DFT results

Within r2SCAN+rVV10, C18H11O7PRe2 [P-1] is found to have a mean Bader charge on rhenium atoms of 1.15 e, a mean Bader charge on hydrogen atoms of 0.08 e, a mean Bader charge on carbon atoms of 0.19 e, a mean Bader charge on phosphorus atoms of 1.81 e and a mean Bader charge on oxygen atoms of -1.20 e.
Within r²SCAN, La3Co2Ga4 [C2/m] is found to have an electric field gradient (EFG) V$_{zz}$ at cobalt nuclei of 3.86 ×10²¹ V/m², an EFG asymmetry parameter η at the Co site of 0.27, a Co quadrupolar coupling magnitude of 39.2 MHz and a highest nuclear quadrupole resonance frequency of cobalt of 8.33 MHz.